Simulation summary

HSE06+D3(BJ) predicts that P substituting for Te in V2Te (space group P4/nmm) (1 in 8) has a D(E) averaged from about 0.4 eV below to about 0.4 eV above E_F of 0.533 states/eV per atom. HISS gives a neutral Ge antisite on the Ga site (Ge_Ga) in V5GaGe2 (space group C2/c, #15) (32-atom simulation cell) a D(E) averaged from about 0.4 eV below to about 0.4 eV above E_F of 0.494 states/eV per atom. optB88-vdW gives a neutral Pt antisite on the Se site (PtSe) (next to 3 Sn) in SnPtSe4 (space group P-3m1, #164) (24-atom simulation cell) a D(E) averaged from about 0.4 eV below to about 0.4 eV above E_F of 0.186 states/eV per atom. r²SCAN gives Ru substituting for Fe in ScMnFe4 (space group F-43m) (1 in 16) a D(E) averaged from about 0.4 eV below to about 0.4 eV above E_F of 1.014 states/eV per atom, a spin polarisation in the vicinity of the Fermi level of -42.83 %, a net spin magnetisation per cell of 48.46 μ_B and a maximum spin magnetic moment on a single atom of 3.834 μ_B. LDA gives Hf3Ge2 (space group P4/mbm, #127) a D(E) averaged from about 0.4 eV below to about 0.4 eV above E_F of 0.680 states/eV per atom. PBEsol gives a Sn atom occupying a Ga lattice site (SnGa) in Hf3Co3Ga (space group Cmcm, #63) (substitution level 1/6) a D(E) averaged from about 0.4 eV below to about 0.4 eV above E_F of 0.827 states/eV per atom. N12 gives a Cl atom occupying an O lattice site (ClO) (6-fold site) in Ca10Bi4O3 (space group I4/mmm, #139) (substitution level 1/6) a D(E) averaged from about 0.4 eV below to about 0.4 eV above E_F of 0.497 states/eV per atom. v2-sregTM gives a Ni atom occupying a Cu lattice site (NiCu) in Cu2Al3 (space group P-3m1, #164) (substitution level 1/12) a D(E) averaged from about 0.4 eV below to about 0.4 eV above E_F of 0.254 states/eV per atom.